Calculations on an interstitial O at the 180° domain wall on (010) in polar orthorhombic (Pca21) Hf0.5Zr0.5O2 (with the tetragonal pattern kept and the polar layers in register, cations ordered in planes that alternate along c, charge -2, defect at (0, 0, 0.5) of the non-polar parent's cell, one defect per 53 Å² of wall) with HSE06 on r2SCAN+rVV10 geometries (remark: not checked against measurements; the defect partly reverses its neighbours; the defect changes its form as the wall passes; a layer can be half reversed, so the wall's places are only nominal; the extra O can hold its layer partly reversed; the wall slides freely from some places; the wall is held partway through a step, so it depends on the defects' spacing; uncorrected for its images' field, which can attract the wall) yield a trapping energy of the defect at the domain wall, positive if attractive of 0.165 eV.

With r2SCAN+rVV10, we obtain for La in place of Hf at the 180° domain wall on (110) in polar orthorhombic (Pca21) Hf0.5Zr0.5O2 (with the tetragonal pattern reversed and the polar layers in register, cations ordered in planes that alternate along c, charge -1, defect at (0, 0, 0) of the non-polar parent's cell, one defect per 74 Å² of wall) (remark: not checked against measurements; the wall slides freely from some places; the wall is held partway through a step, so it depends on the defects' spacing; uncorrected for its images' field, which can attract the wall) a trapping energy of the defect at the domain wall, positive if attractive of 0.140 eV.

With r2SCAN+rVV10, we obtain for Y in place of Hf paired with a vacancy of O at the 180° domain wall on (100) in polar orthorhombic (Pca21) Hf0.5Zr0.5O2 (with the tetragonal pattern reversed and the polar layers in register, cations ordered in planes that alternate along c, charge +1, defect at (0, 0, 0) and (-0.25, -0.25, 0.25) of the non-polar parent's cell, 3-fold O site, one defect per 51 Å² of wall) (remark: not checked against measurements; the wall doesn't stay at some places; the wall slides freely from some places; the wall is held partway through a step, so it depends on the defects' spacing; uncorrected for its images' field, which can attract the wall) a trapping energy of the defect at the domain wall, positive if attractive of 1.080 eV.

With LDA on r2SCAN+rVV10 geometries, we obtain for Si_Hf–V_O pair at the 180° (010) DW in polar o-phase Hf₀.₅Zr₀.₅O₂ (Pca2_1) (tetragonal pattern maintained, in-register polar layers, cation planes alternating along the c axis, defect charge 0, sites (0, 0, 0) and (0.25, -0.25, 0.25) in nonpolar parent coordinates, O site with CN = 3, DW area per defect 53 Å²) (remark: not checked against measurements; the defect partly reverses its neighbours; the wall slides freely from some places) a trapping energy of the defect at the domain wall, positive if attractive of 0.792 eV.